When a silicon dopant on a tin site in rutile tin(IV) oxide (space group P42/mnm) (charge +1, spin 1/2, about C2v symmetry, nucleus: Sn with 6 O at 2.06 to 2.09 Å, 4.87 Å from the atom with the most spin, mean of 4 alike) is calculated with r2SCAN on HSE06 geometries (remark: the isotropic part lacks core polarization), the Fermi contact term of the ¹¹⁹Sn hyperfine interaction is 16.6 MHz and the ¹¹⁹Sn dipolar hyperfine coupling T (A∥ = a_iso + 2T) is -0.44 MHz.